Calculated properties

r2SCAN+rVV10 predicts that I41/a CaWO4(001) on Pnma BaCO3(101) has an ideal work of separation (W_sep) of 0.762 J/m^2, a shortest interfacial contact distance of 2.39 Å and an interface dipole potential of 1.93 eV.
r2SCAN+rVV10 predicts that fcc Ag(111) on top of cubic ScNiSb(110), fit 3 (remark: this method failed a lab check: work of separation) has an ideal work of separation (W_sep) of 1.88 J/m^2.
r2SCAN+rVV10 predicts that cubic CoGa(110) on top of bcc W(110), fit 2 has an ideal work of separation (W_sep) of 4.21 J/m^2, a shortest interfacial contact distance of 2.43 Å and a work function difference (CoGa minus W) of -0.0113 eV.
r2SCAN+rVV10 predicts that P21/m Ta2Se3(10-1) on Pm-3m FeNi3(110) has an ideal work of separation (W_sep) of 1.74 J/m^2, a shortest interfacial contact distance of 2.31 Å and a work function difference (Ta₂Se₃ minus FeNi₃) of 0.145 eV.
r2SCAN+rVV10 gives rhombohedral InGaZnO₄(112̄0) on top of trigonal BaMg₂As₂(0001) an ideal work of separation (W_sep) of 1.76 J/m^2, a shortest interfacial contact distance of 1.94 Å and an interface dipole potential of 0.956 eV.
r2SCAN+rVV10 gives cubic Fe₄N(100) on top of monoclinic Ir₄Si₅(001) an ideal work of separation (W_sep) of 4.09 J/m^2, a shortest interfacial contact distance of 2.19 Å and a work function difference (Fe₄N minus Ir₄Si₅) of 0.142 eV.
r2SCAN+rVV10 predicts that R3m GeTe(11-20) on P-3m1 SnSe2(0001) has an ideal work of separation (W_sep) of 0.314 J/m^2, a shortest interfacial contact distance of 3.15 Å and an interface dipole potential of -0.818 eV.
r2SCAN+rVV10 gives rhombohedral KPrTe₂(0001) on top of TiO₂(101) (P4₂/mnm) an ideal work of separation (W_sep) of 0.322 J/m^2, a shortest interfacial contact distance of 2.76 Å and an interface dipole potential of -2.03 eV.
r2SCAN+rVV10 predicts that P63/mmc Re(0001) on P213 RuSi(100) (remark: this method failed a lab check: work of separation) has an ideal work of separation (W_sep) of 4.74 J/m^2.
r2SCAN+rVV10 predicts that cubic SnTe(110) on top of tetragonal CuInSe₂(101) has an ideal work of separation (W_sep) of 0.523 J/m^2, a shortest interfacial contact distance of 2.76 Å and an interface dipole potential of -0.574 eV.
r2SCAN+rVV10 predicts that Fm-3m Cs2ZrCl6(110) on Fm-3m PbSe(110) has an ideal work of separation (W_sep) of 0.156 J/m^2, a shortest interfacial contact distance of 3.37 Å and an interface dipole potential of -0.126 eV.
r2SCAN+rVV10 predicts that tetragonal SnF₄(001) on top of rhombohedral MoS₂(0001) has an ideal work of separation (W_sep) of 0.218 J/m^2, a shortest interfacial contact distance of 3.02 Å and an interface dipole potential of 1.25 eV.